Simulation summary

one-shot HSE06 on r2SCAN+rVV10 orbitals and geometries gives a freestanding (101)-oriented tetragonal ZrO₂ (P42/nmc) thin film with a thickness of 6 cation layers (hkl for a 3.6 × 3.6 × 5.2 Å cell, adsorbate-free, 2 Zr → Sm substitution + 1 O vacancy per 45 Å² cell, Sm in cation layer 1 from the surface) (remark: not checked against measurements) a solution energy (taking up bixbyite Sm2O3 and giving off monoclinic ZrO2) of -0.850 eV per Sm.

PBEsol on r2SCAN+rVV10 geometries predicts that a freestanding (001)-oriented monoclinic Hf₀.₅Zr₀.₅O₂ (P21/c) thin film with a thickness of 6 cation layers (planes alternating Hf and Zr, 2×1 in-plane supercell, unpassivated, 2 Sm substituting Hf plus 1 O vacancy per 53 Å² surface cell, dopants in the top cation layer at the lower-vacuum-level face of the undoped film) (remark: not checked against measurements) has a solution energy (taking up bixbyite Sm2O3 and giving off monoclinic HfO2) of -0.369 eV per Sm and a change on doping in the vacuum-level step (face with the higher vacuum level before doping minus face with the lower vacuum level before doping) of 1.39 eV.